DFT (r2SCAN) run on V2CrGa (Ama2) finished: chromium site moment = 2.44 μ_B
DFT (r2SCAN) run on C20H12Cl4N2 (P21/c) finished: r²SCAN bandgap excluding SOC = 2.16 eV
r²SCAN+rVV10 run on Cs2NaNpCl6 (I4/m) finished: E_form = -2.41 eV per atom [lab value: Cs2NaNpCl6 (Fm-3m): formation enthalpy = -2217.2 kJ/mol (298.15 K)]
DFT (r2SCAN) run on Mn5Fe5C4 (P1) finished: magnetisation μ0M = 2.09 T, spin polarisation at the Fermi level = 1 %
DFT (r2SCAN) run on La6Au5Ge (Immm) finished: volume-normalised absorption cross-section of a small spherical particle in water over 400–700 nm = 27 μm²/μm³, volume-normalised absorption cross-section of a small spherical particle in water over 700–1350 nm = 5.5 μm²/μm³
DFT (r2SCAN) run on V4GaC3 (P63/mmc) finished: average QTAIM atomic volume of V = 8.4 Å^3, average QTAIM atomic volume of Ga = 17.8 Å^3, average QTAIM atomic volume of C = 10.4 Å^3
hybrid DFT (HSE06) run on CrRhAsO6 (P-31c) finished: computed minimum direct band gap = 0.49 eV
r²SCAN+U+rVV10 run on CuMn2O6 (P-31m) finished: shortest Mn–O bond length = 1.90 angstrom, shortest Cu–O bond length = 1.92 angstrom
r²SCAN+U run on RbTlUCl6 (P-31c) finished: Rb 4p orbital occupancy per atom = 6.0, band center ε_4p − E_VBM of occupied Rb states = -9.84 eV, Tl 6s orbital occupancy per atom = 2.0, band center ε_6s − E_VBM of occupied Tl states = -3.48 eV, Tl 6p orbital occupancy per atom = 0.6, U 6d orbital occupancy per atom = 2.1
DFT (r2SCAN) run on KTbCr2O8 (P212121) finished: average K Bader charge = 0.90 e, average Tb Bader charge = 2.31 e, average Cr Bader charge = 2.20 e, average O Bader charge = -0.95 e
DFT (r2SCAN) run on NaCa2PuF8 (I4/mmm) finished: magnetisation μ0M = 0.35 T
r²SCAN+rVV10 run on RbYGeS4 (P21/m) finished: average QTAIM atomic volume of Rb = 28.0 Å^3, average QTAIM atomic volume of Y = 14.9 Å^3, average QTAIM atomic volume of Ge = 11.9 Å^3, average QTAIM atomic volume of S = 31.3 Å^3
r²SCAN+U+rVV10 run on TaVI6 (P-31m) finished: Vzz at the Ta nucleus = -25.0 ×10²¹ V/m², EFG asymmetry parameter η at the Ta site = 0.00, absolute value of eQV_zz/h at the tantalum nucleus = 1917 MHz, highest zero-field quadrupole resonance frequency of the Ta nuclei = 411 MHz, Vzz at the V nucleus = -0.59 ×10²¹ V/m², EFG asymmetry parameter η at the V site = 0.00
r²SCAN+rVV10 run on La2SnBi (Cmcm) finished: average La Bader charge = 1.43 e, average Sn Bader charge = -1.28 e, average Bi Bader charge = -1.59 e
r²SCAN+U run on Y2NpO6 (P42/mnm) finished: E_form = -3.54 eV per atom
r²SCAN+rVV10 run on CH3N2ORb (Pbca) finished: electron density-of-states effective mass = 0.67 m₀, conduction-band effective DOS at 300 K = 1.4e+19 cm⁻³, splitting between the lowest and second-lowest conduction bands = 0.46 eV, valence-band hole effective mass = 9.5 m₀, hole DOS effective mass = 13 m₀, effective density of states in the valence band at 300 K = 1.2e+21 cm⁻³
DFT (r2SCAN) run on Nb14WRh (Cmmm) finished: lightness in the CIE L*a*b* color space = 83, a* = 0.00, b* = 4, colour coordinate C* (CIELAB) = 4
r²SCAN+rVV10 run on CsLiMnTe2 (I-4m2) finished: shortest Li–Te bond length = 2.76 angstrom, shortest Mn–Te bond length = 2.76 angstrom, shortest Cs–Te bond length = 3.94 angstrom
DFT (r2SCAN) run on NbPd2Au2 (C2/m) finished: ε″ (interband, 3 eV) = 28, ε″ (interband, 5 eV) = 6.5
r²SCAN+rVV10 run on La8Si3Sb3 (C2) finished: lanthanum 5d density of states at the Fermi energy per eV per lanthanum atom = 1.41, lanthanum 4f density of states at the Fermi energy per eV per lanthanum atom = 0.11, silicon 3p density of states at the Fermi energy per eV per silicon atom = 0.20, antimony 5s density of states at the Fermi energy per eV per antimony atom = 0.010, antimony 5p density of states at the Fermi energy per eV per antimony atom = 0.12
r²SCAN+rVV10 run on AlTe (P-3m1) finished: energy separation ΔE to the next valence band = 1.27 eV
DFT (r2SCAN) run on La3Ga5GeO14 (P321) finished: electron eff. mass (ab plane) = 0.48 m₀, c-axis electron effective mass = 0.43 m₀
r²SCAN+rVV10 run on LiBaPuTe3 (Cmcm) finished: electron band mass = 21.00 m₀
DFT (r2SCAN) run on ZrFe6Ge6 (Immm) finished: average QTAIM atomic volume of Zr = 14.0 Å^3, average QTAIM atomic volume of Fe = 11.4 Å^3, average QTAIM atomic volume of Ge = 16.4 Å^3